{"formula": "PtSnSe", "sg": "Pbca", "case": "(001) surface", "xc": "r2SCAN+rVV10", "surface energy γ [J/m2]": 0.69}
{"formula": "TaV3O10", "sg": "P4/n", "xc": "HSE06", "calculated band gap [eV]": 2.52}
{"formula": "EuTa2WS6", "sg": "P63/mcm", "case": "temperature: 300", "xc": "Boltzmann equation in PET-OMat, on a structure that the potential relaxed and DFT didn't", "MLIP-BTE fraction of phonon thermal conductivity arising from intermode tunneling at 300 K [%]": 1.07, "4ph share of the total scattering rate of heat-carrying phonons at 300 K (phonon BTE with an ML potential) [%]": 7.9, "phonon MFP at 50% of cumulative κL at 300 K from the Boltzmann transport equation with an MLIP [nm]": 51.6, "lattice contribution to the a-axis thermal conductivity at 300 K (MLFF + BTE) [W/m·K]": 9.59, "lattice thermal conductivity along the b axis at 300 K from the Boltzmann transport equation with a machine-learning potential [W/m·K]": 9.59, "lattice thermal conductivity κL in the c direction at 300 K from the phonon BTE with a machine learning interatomic potential [W/m·K]": 2.59}
{"formula": "ScAlTeO6", "sg": "P312", "case": "temperature: 300", "xc": "Boltzmann equation in PBEsol", "average lattice thermal conductivity at 300 K from the Boltzmann transport equation (PBEsol) [W/m·K]": 12.26, "phonon thermal conductivity κph in the direction where it is lowest, from the Boltzmann equation with the PBEsol functional at 300 K [W/m·K]": 9.96, "max/min anisotropy ratio of κ_lat at 300 K from Boltzmann transport calculations using the PBEsol functional": 1.35, "average phonon linewidth-to-frequency ratio at 300 K from the Boltzmann transport equation with PBEsol [%]": 0.97, "fraction of lattice thermal conductivity due to wave-like tunneling at 300 K from the Boltzmann transport equation with PBEsol [%]": 1.61}
{"formula": "Th3P4-type Hf3N4", "xc": "PBEsol, with the gap widened to HSE06's", "ε∞ (scissor-corrected to the HSE06 gap)": 9.5, "total (electronic + ionic) dielectric constant with the gap shifted to that of HSE06": 39.1}
{"formula": "tetragonal Sc3TiRh4AsTe3", "sg": "P-42m", "xc": "r2SCAN+rVV10", "calculated band gap [eV]": 0.83}
{"formula": "monoclinic B3O2F5", "sg": "Cc", "xc": "r2SCAN", "ε(0)": 3.0}
{"formula": "Be2Ga3BO8", "sg": "R3", "xc": "r2SCAN", "crystal density [g/cc]": 4.34, "energy above the convex hull of competing phases [meV per atom]": 46, "cohesive energy per atom [eV/atom]": 5.60}
{"formula": "Mg2HfB6", "sg": "Cmmm", "xc": "phonons alone in PBEsol, at 300 K", "electron MFP at 300 K [nm]": 17.9}
{"formula": "triclinic In2TiSe5", "sg": "P-1", "xc": "r2SCAN+rVV10", "enthalpy of formation [eV/atom]": -0.84}
{"formula": "Na3Al3Te2O12", "sg": "Ia-3d", "xc": "r2SCAN", "G-modulus [GPa]": 74.3, "E [GPa]": 186}
{"formula": "orthorhombic LiFePtO4", "sg": "Imma", "xc": "r2SCAN", "calculated direct gap Eg^dir [eV]": 0.83}
{"formula": "manganochromite (MnCr2O4)", "case": "temperature: 300, grain: 20", "xc": "Boltzmann equation in the hybrid HSE06", "remark": "without scattering by spins", "mean phonon thermal conductivity at 300 K from Boltzmann transport with the HSE06 hybrid functional [W/m·K]": 37.05, "lowest directional lattice thermal conductivity at 300 K from the Boltzmann transport equation with HSE06 [W/m·K]": 37.05, "HSE06 Boltzmann-transport lattice thermal conductivity anisotropy (highest/lowest direction) at 300 K": 1.00, "orientation-averaged phonon thermal conductivity at 300 K for a crystallite size of 20 nm, calculated with the HSE06 hybrid functional [W/m·K]": 8.2}
{"formula": "orthorhombic Pd2Pt", "sg": "Pnma", "case": "(203) surface", "xc": "r2SCAN+rVV10", "surface energy γ [J/m2]": 1.98}
{"formula": "hexagonal Al3BS6", "sg": "P6_3", "case": "(0001) surface", "xc": "r2SCAN", "surface energy γ [J/m2]": 0.31}
{"formula": "rhombohedral Zr3BeAlC4", "sg": "R3m", "xc": "r2SCAN+rVV10", "magnetization M [μ_B/atom]": 0.00}
{"formula": "trigonal Sc4Zr2Tc3Al3", "sg": "P-3m1", "xc": "r2SCAN, with independent particles", "Im(ñ) of the film at 365 nm": 3.28, "refractive index n of the film at 365 nm": 3.27}
{"formula": "TaNb2VIr4Ge4", "sg": "I-42m", "xc": "Meep, on r2SCAN with the gap of HSE06", "ER of the wire-grid polarizer (WGP) at 365 nm [dB]": 57.2, "wire grid polarizer transmission (365 nm) [%]": 59}
{"formula": "trigonal CsFeAlH6", "sg": "P312", "case": "(10-11) surface, nonmagnetic calculation", "xc": "r2SCAN+rVV10", "remark": "may be polar", "surface energy γ [J/m2]": 0.48}
{"formula": "rhombohedral Co4Sn3Sb6S3", "sg": "R-3", "case": "(10-11) surface, nonmagnetic calculation", "xc": "r2SCAN", "work function φ [eV]": 4.69}
{"formula": "monoclinic PtGa2O5", "sg": "C2/m", "xc": "r2SCAN", "orientationally averaged coefficient of linear thermal expansion αL at 300 K from fully quasiharmonic r²SCAN calculations [10⁻⁶/K]": 4.1, "proportion of the positive part of the thermal expansion coefficient α at 300 K cancelled by phonons with Grüneisen parameter γ < 0, from the r2SCAN functional [%]": 16}
{"formula": "rhombohedral MgCd3Te8", "sg": "R-3", "case": "temperature: 300", "xc": "Boltzmann equation in r2SCAN+rVV10", "average lattice thermal conductivity at 300 K from the Boltzmann transport equation with r2SCAN [W/m·K]": 0.88, "300 K lattice thermal conductivity (LTC) in the lowest-κ direction from r2SCAN Boltzmann transport calculations [W/m·K]": 0.83, "ratio of largest to smallest principal lattice thermal conductivity at 300 K from the phonon Boltzmann equation at the r²SCAN level": 1.09, "average relative linewidth ⟨Γ/ω⟩ at 300 K from the r2SCAN phonon Boltzmann equation [%]": 4.88, "wave-like tunneling fraction of the lattice thermal conductivity at 300 K from the Boltzmann transport equation with r2SCAN [%]": 17.87}
{"formula": "Bi2Fe4O9", "sg": "Pbam", "xc": "r2SCAN+U", "enthalpy of formation [eV/atom]": -1.59}
{"formula": "orthorhombic MnGeO4", "sg": "Pmmm", "case": "(100) surface", "xc": "r2SCAN", "remark": "may be polar", "surface energy γ [J/m2]": 1.26}
{"formula": "2H-VTe2", "case": "temperature: 300", "xc": "r2SCAN+D4", "remark": "without scattering by spins", "maximum over directions of the lattice thermal conductivity (LTC) at 300 K using r²SCAN with a dispersion correction [W/m·K]": 20.0, "average lattice thermal conductivity κL at 300 K without isotope scattering (Boltzmann transport equation, r2SCAN) [W/m·K]": 14.57, "r2SCAN phonon thermal conductivity in the a direction at 300 K from Boltzmann transport theory [W/m·K]": 19.98, "BTE-calculated b-direction phonon thermal conductivity κph at 300 K in r2SCAN [W/m·K]": 19.98, "lattice thermal conductivity along [001] at 300 K obtained by solving the BTE with r2SCAN force constants [W/m·K]": 1.63}
{"formula": "HgSiF6", "sg": "Fm-3m", "xc": "HSE06", "calculated band gap [eV]": 5.59}
{"formula": "Y2Pd5Ga3", "sg": "Cmc21", "xc": "r2SCAN", "enthalpy of formation [eV/atom]": -0.84}
{"formula": "hexagonal MoTe2", "sg": "P6_3/mmc", "case": "wavelength: 1550", "xc": "HSE06 with independent particles", "α at 1550 nm based on the HSE06 electronic structure [per μm]": 0, "independent-particle optical dielectric constant from the HSE06 band structure": 15.56, "measured": "electronic permittivity = 8.4 (2H, along c, from reflectance at 1.6 um, at liquid-nitrogen temperature)"}
{"formula": "monoclinic PrTaO4", "sg": "C2/c", "xc": "HSE06", "average volume per atom [Å3/atom]": 13.5}
{"formula": "cubic Al4Sb3As", "sg": "P-43m", "xc": "r2SCAN+rVV10", "crystal density [g/cc]": 4.14, "energy above the convex hull of competing phases [meV per atom]": 25, "cohesive energy per atom [eV/atom]": 3.61}
{"formula": "orthorhombic Zn2SiS2", "sg": "Imm2", "xc": "r2SCAN", "incompressibility [GPa]": 79}
{"formula": "hexagonal LiAl2", "sg": "P6_3/mmc", "xc": "isotropic Eliashberg theory in r2SCAN", "r2SCAN-based critical temperature within the isotropic Migdal–Eliashberg formalism [K]": 0.8}